Calculated properties

Task: estimate the rev-vdW-DF2 result for MeCpH adsorbed on Rh(211) (MeCpH: 1-methylcyclopentadiene) (remark: this method missed its lab check).
Answer: E_ads (negative if bound) -2.88 eV and energy of formation from CH4(g) and H2(g) 3.59 eV

Task: estimate the ωB97M-V//r2SCAN+rVV10 result for AlMe2Cl adsorbed on chlorinated monoclinic HfO2(-111), with 2.3 terminal Cl and 6.9 bridging Cl per nm² (coverage 0.76 per nm², intact) (remark: not checked against measurements; counts from the monomer, though the vapour can be largely dimers).
Answer: adsorption energy E_ads (negative = exothermic) -0.83 eV

Task: estimate the vdW-DF2 result for CO adsorbed on Ru(0001) precovered with 1 ML H in fcc hollows (coverage 0.99 per nm², intact) (remark: not checked against measurements).
Answer: adsorption energy E_ads (negative = exothermic) -0.47 eV

Q: What does vdW-DF2 give for HfBr4 adsorbed on TiN(111), with a full layer of O in the places of the next N (coverage 1.08 per nm², intact) (remark: not checked against measurements; an idealized termination)?
A: The adsorption energy E_ads (negative = exothermic) is -0.48 eV.

Q: What does HSE06-D3//r2SCAN+rVV10 give for Nb(NMe2)5 adsorbed on hydroxylated α-Al2O3(0001), with 15.3 bridging OH per nm² (coverage 0.73 per nm², intact) (remark: not checked against measurements)?
A: The adsorption energy E_ads (negative = exothermic) is -1.02 eV.

Q: What does HSE06-D3//r2SCAN+rVV10 give for SiMe3(NHSiMe3) adsorbed on Ge(100)-(2×1), with one H on each dimer atom (coverage 0.78 per nm², intact) (remark: not checked against measurements)?
A: The adsorption energy E_ads (negative = exothermic) is -0.70 eV.

Q: What does RPBE//rev-vdW-DF2 give for Al(Me-amd)Cl2 adsorbed on Al-terminated RuAl(100) (Me-amd: N,N'-dimethylacetamidinate) (remark: the same calculation in rev-vdW-DF2 missed its lab check)?
A: The E_ads (negative if bound) is -0.85 eV and the ΔE_form, energy zero set by solid Al and CH4, NH3, HCl and H2 gases is 1.16 eV.

Q: What does RPBE//rev-vdW-DF2 give for MoOBr3 adsorbed on Mo(321) (remark: the same calculation in rev-vdW-DF2 missed its lab check; some starts fell apart, so it may be short-lived)?
A: The E_ads (negative if bound) is -4.70 eV and the E_form using solid Mo and HBr, H2O and H2 gases as references is -5.62 eV.

Q: What does CCSD(T)-corrected RPA+rSE//r2SCAN+rVV10 give for H2O on a-Si3N4 with 4.3 F and 4.3 NH per nm² (coverage 0.86 per nm², intact) (remark: not checked against measurements; one small patch, and a learned potential made the glass; the surface is metastable, as it has a lower form; at best metastable, as a reacted form is lower in r2SCAN+rVV10)?
A: The adsorption energy E_ads (negative = exothermic) is -0.54 eV.

Task: estimate the r2SCAN+rVV10 result for SiH2Cl2 on the (0001) surface of θ-TaN with a full NH layer in the positions of the next N (coverage 1.12 per nm², intact) (remark: not checked against measurements; an idealized termination).
Answer: adsorption energy E_ads (negative = exothermic) -0.36 eV

Task: estimate the RPBE-D3//r2SCAN+rVV10 result for CoCp2 adsorbed on 4H-SiC(0001), with one OH on each top Si atom (coverage 1.02 per nm², intact) (remark: not checked against measurements; the gap nearly closes, so it's sensitive to the cell and method; an idealized termination).
Answer: adsorption energy E_ads (negative = exothermic) -0.52 eV

Q: What does RPA@PBEsol//r2SCAN+rVV10 give for adsorbed CO on a bare monoclinic ZrO2 (-111) surface (coverage 0.75 per nm², intact) (remark: not checked against measurements)?
A: The adsorption energy E_ads (negative = exothermic) is -0.39 eV.